Compound	System	Method	Remark	Result
single Ru-for-Mo substitution 4.6 Å deep in the Mo/Si-terminated (110) slab of tetragonal MoSi2	-	RPBE on rescaled rev-vdW-DF2 geometries	the same calculation in rev-vdW-DF2 missed its lab check on pure metals	Ru-for-Mo substitution energy vs. solid ruthenium and molybdenum 0.37 eV
Pd in place of one Rh atom 2.2 Å below the stepped Rh(211) surface	-	RPBE on rescaled rev-vdW-DF2 geometries	the same calculation in rev-vdW-DF2 missed its lab check on pure metals	Pd-for-Rh substitution energy vs. solid palladium and rhodium 0.27 eV; segregation energy E_seg with respect to the same type of site at a depth of 4.5 Å (negative if this site is favoured) -0.04 eV
Mg substituting for one N atom in the first atomic plane of the N-terminated (10-11) surface of TaN in the ε phase	Mg relaxes off the site	rev-vdW-DF2	this method missed its lab check on pure metals	defect formation energy of substitutional Mg at N site, referenced to elemental solid Mg and gaseous NH3 minus 3/2 H2 1.80 eV
Ag substituting for one Si atom at a depth of 0.4 Å in Sc-terminated ScSi(010)	axes c < a < b	RPBE on rescaled rev-vdW-DF2 geometries	the same calculation in rev-vdW-DF2 missed its lab check on pure metals	Ag-for-Si substitution energy vs. solid silver and silicon 1.33 eV; segregation energy E_seg with respect to the same type of site at a depth of 5.4 Å (negative if this site is favoured) -0.38 eV
Zr in place of one Ru atom 2.3 Å below the Ru(10-11) surface	-	r2SCAN+rVV10 on rescaled rev-vdW-DF2 geometries	the same calculation in rev-vdW-DF2 missed its lab check on pure metals	Zr-for-Ru substitution energy vs. solid zirconium and ruthenium -0.69 eV; segregation energy E_seg with respect to the same type of site at a depth of 4.4 Å (negative if this site is favoured) -0.25 eV
Rh substituting for one Si atom in the top layer of Si/Ti-terminated TiSi(210)	axes b < c < a	RPBE on rescaled rev-vdW-DF2 geometries	the same calculation in rev-vdW-DF2 missed its lab check on pure metals	Rh-for-Si substitution energy vs. solid rhodium and silicon 0.94 eV; segregation energy E_seg with respect to the same type of site at a depth of 5.0 Å (negative if this site is favoured) 0.09 eV
Ti_Zr in a-Zr41Si11N48	mean over sites	DFT-r2SCAN	not checked against measurements; a learned potential made the glass	substitutional energy with respect to bulk titanium and bulk zirconium 0.18 eV
Sc substituting for one Al atom at a depth of 2.1 Å in Al/Co-terminated CoAl(110)	-	BEEF-vdW on rescaled rev-vdW-DF2 geometries	the same calculation in rev-vdW-DF2 missed its lab check on pure metals	Sc-for-Al substitution energy vs. solid scandium and aluminum 0.63 eV; segregation energy E_seg with respect to the same type of site at a depth of 4.1 Å (negative if this site is favoured) -0.05 eV
Zr substituting for one Ni atom 5.2 Å beneath the (100) surface of ferromagnetic Ni	-	RPBE on rescaled rev-vdW-DF2 geometries	the same calculation in rev-vdW-DF2 missed its lab check on pure metals	energy to replace one nickel atom with zirconium, using solid zirconium and ferromagnetic solid nickel as reservoirs -0.88 eV
substitutional Al at a site 1.5 Å below the W(100) surface	-	BEEF-vdW on rescaled rev-vdW-DF2 geometries	the same calculation in rev-vdW-DF2 missed its lab check on pure metals	Al-for-W substitution energy vs. solid aluminum and tungsten 0.39 eV; segregation energy E_seg with respect to the same type of site at a depth of 4.6 Å (negative if this site is favoured) -0.09 eV
Si/Ti-terminated (131) surface of C54-type TiSi2 containing one Pt-on-Ti point defect 0.6 Å deep	axes a < b < c	BEEF-vdW on rescaled rev-vdW-DF2 geometries	the same calculation in rev-vdW-DF2 missed its lab check on pure metals	Pt-for-Ti substitution energy vs. solid platinum and titanium 0.13 eV; segregation energy E_seg with respect to the same type of site at a depth of 4.6 Å (negative if this site is favoured) -0.80 eV
Nb_Si defect 4.2 Å beneath the Si-terminated MnP-type RhSi(011) surface	axes b < a < c	RPBE on rescaled rev-vdW-DF2 geometries	the same calculation in rev-vdW-DF2 missed its lab check on pure metals; a whole plane shifted sideways, so it may depend on the slab's size	Nb-for-Si substitution energy vs. solid niobium and silicon 2.14 eV